At the WC level, hexagonal Co2Ge (P63/mmc) (at 2 GPa) shows an average DOS within approximately ±0.2 eV of the Fermi level of 1.089 states/eV per atom.
At the PBE level, PtTiSi2 (Pmn21) shows an average DOS within approximately ±0.2 eV of the Fermi level of 0.376 states/eV per atom.
According to PBEsol, trigonal B3AlN2As2 (P3m1) has an average DOS within approximately ±0.2 eV of the Fermi level of 0.037 states/eV per atom.
At the PBE level, trigonal CuCoNiAl3 (P3m1) shows an average DOS within approximately ±0.2 eV of the Fermi level of 0.420 states/eV per atom.
At the PBE level, ReFeAs (P-62m) shows an average DOS within approximately ±0.2 eV of the Fermi level of 0.695 states/eV per atom, a spin polarisation of the electronic states near the Fermi level of 25.21 % and a largest local spin magnetic moment μ_spin of 0.368 μB.
According to LDA, rhombohedral Cr2Te3 (R-3) (remark: doubtful) has an average DOS within approximately ±0.2 eV of the Fermi level of 0.398 states/eV per atom and a spin polarisation of the electronic states near the Fermi level of 29.04 %.
According to vdW-DF-cx, tetragonal SbTe4 (P4/mcc) (remark: doubtful) has an average DOS within approximately ±0.2 eV of the Fermi level of 0.480 states/eV per atom.
At the r2SCAN level, orthorhombic LiGe (Immm) shows an average DOS within approximately ±0.2 eV of the Fermi level of 0.164 states/eV per atom and an average Fermi velocity of 6.962 10⁵ m/s.
At the PBEsol level, orthorhombic KBiRu2O6 (Imm2) shows an average DOS within approximately ±0.2 eV of the Fermi level of 0.598 states/eV per atom, a spin polarisation of the electronic states near the Fermi level of -17.49 % and a largest local spin magnetic moment μ_spin of 0.956 μB.
At the PBEsol level, orthorhombic RuVO4 (Cmmm) (-0.5% biaxial strain in the (001) plane) shows an average DOS within approximately ±0.2 eV of the Fermi level of 0.586 states/eV per atom, a total energy per atom referenced to zero strain of 0.851 meV per atom and a mean in-plane normal stress in the tension-positive convention of -2.243 GPa.
According to PBEsol, LiAg2Ge (Fm-3m) has an average DOS within approximately ±0.2 eV of the Fermi level of 0.243 states/eV per atom, an average Fermi velocity of 10.37 10⁵ m/s, an arithmetic mean of the Voigt and Reuss shear moduli of 27.27 GPa, a Hill Young's modulus EH of 73.57 GPa, an elastic modulus C11 of 92.99 GPa and an elastic modulus C12 of 75.41 GPa.
According to PBEsol, tetragonal Mn3Co3Sn2 (P-4m2) has an average DOS within approximately ±0.2 eV of the Fermi level of 1.078 states/eV per atom, a spin polarisation of the electronic states near the Fermi level of -57.55 % and a largest local spin magnetic moment μ_spin of 2.981 μB.
According to vdW-DF-cx, LiAg2Cd (Fm-3m) has an average DOS within approximately ±0.2 eV of the Fermi level of 0.291 states/eV per atom and an average Fermi velocity of 12.11 10⁵ m/s.
According to PBEsol, tetragonal ThAu2Al2 (P4/nmm) (+1.5% biaxial strain in the (110) plane) has an average DOS within approximately ±0.2 eV of the Fermi level of 0.414 states/eV per atom, a total energy per atom referenced to zero strain of 5.415 meV per atom and a mean in-plane normal stress in the tension-positive convention of 2.811 GPa.
According to PBE, trigonal Cu2ZnSiO4 (P-3m1) has an average DOS within approximately ±0.2 eV of the Fermi level of 0.360 states/eV per atom and a largest local spin magnetic moment μ_spin of 0.000 μB.
According to rev-vdW-DF2, hexagonal RuIr (P-6m2) (-3% biaxial strain in the (0001) plane, other dimensions held) has an average DOS within approximately ±0.2 eV of the Fermi level of 0.862 states/eV per atom, an average Fermi velocity of 5.870 10⁵ m/s, a total energy per atom referenced to zero strain of 74.19 meV per atom and a mean in-plane normal stress in the tension-positive convention of -30.77 GPa.
According to LDA, hexagonal TaZrC2 (P-6m2) (at 6 GPa) has an average DOS within approximately ±0.2 eV of the Fermi level of 0.287 states/eV per atom and an average Fermi velocity of 5.785 10⁵ m/s.
According to MS2, trigonal TiReS2Te2 (P3m1) has an average DOS within approximately ±0.2 eV of the Fermi level of 0.643 states/eV per atom.
According to PBE, HfTiN2 (P4/mmm) has an average DOS within approximately ±0.2 eV of the Fermi level of 0.403 states/eV per atom and an average Fermi velocity of 7.414 10⁵ m/s.
According to r2SCAN+rVV10, hexagonal ZrTaNb2N4 (P-6m2) (-3% uniaxial strain along [0001]) has an average DOS within approximately ±0.2 eV of the Fermi level of 0.248 states/eV per atom.
At the WC level, orthorhombic HfTaSi (Amm2) shows an average DOS within approximately ±0.2 eV of the Fermi level of 0.709 states/eV per atom.
At the vdW-DF-C09 level, LaIr5 (P6/mmm) shows an average DOS within approximately ±0.2 eV of the Fermi level of 1.294 states/eV per atom.
At the WC level, B1 YS shows an average DOS within approximately ±0.2 eV of the Fermi level of 0.444 states/eV per atom and an average Fermi velocity of 8.924 10⁵ m/s.
At the PBEsol level, hexagonal TiAl (P-6m2) (+0.8% biaxial strain in the (11-20) plane) shows an average DOS within approximately ±0.2 eV of the Fermi level of 1.256 states/eV per atom, an average Fermi velocity of 2.933 10⁵ m/s, a total energy per atom referenced to zero strain of 0.548 meV per atom and a mean in-plane normal stress in the tension-positive convention of 1.054 GPa.
At the PBE level, Fe4Co3Pt (Cmmm) (+2% uniaxial strain along [010], other dimensions held) shows an average DOS within approximately ±0.2 eV of the Fermi level of 1.001 states/eV per atom, a spin polarisation of the electronic states near the Fermi level of -69.75 %, a largest local spin magnetic moment μ_spin of 2.841 μB and a uniaxial stress (tension positive) of 4.262 GPa.
According to LDA, TaTi3Si4 (Pmmm) (-0.8% biaxial strain in the (001) plane) has an average DOS within approximately ±0.2 eV of the Fermi level of 0.549 states/eV per atom, a total energy per atom referenced to zero strain of 0.833 meV per atom and a mean in-plane normal stress in the tension-positive convention of -1.391 GPa.
At the LDA level, Hg2PCl (P3m1) shows an average DOS within approximately ±0.2 eV of the Fermi level of 0.153 states/eV per atom and an average Fermi velocity of 4.329 10⁵ m/s.
At the LDA level, rhombohedral TiV (R-3m) shows an average DOS within approximately ±0.2 eV of the Fermi level of 1.779 states/eV per atom and an average Fermi velocity of 3.311 10⁵ m/s.
According to PBEsol, monoclinic ZrW2TiSi4 (Pm) (+1.5% biaxial strain in the (001) plane, other dimensions held) has an average DOS within approximately ±0.2 eV of the Fermi level of 0.673 states/eV per atom.
At the r2SCAN level, hexagonal IrCo2Ni (P-6m2) shows an average DOS within approximately ±0.2 eV of the Fermi level of 0.781 states/eV per atom, an average Fermi velocity of 3.693 10⁵ m/s, a spin polarisation of the electronic states near the Fermi level of -55.62 % and a largest local spin magnetic moment μ_spin of 1.978 μB.
According to PBE, cubic LiNiGa2 (Fm-3m) has an average DOS within approximately ±0.2 eV of the Fermi level of 0.266 states/eV per atom and an average Fermi velocity of 9.142 10⁵ m/s.
According to vdW-DF-cx, monoclinic FeNbTe3 (P21/m) (spins ferromagnetic) has an average DOS within approximately ±0.2 eV of the Fermi level of 0.497 states/eV per atom, a spin polarisation of the electronic states near the Fermi level of 10.89 % and a largest local spin magnetic moment μ_spin of 1.968 μB.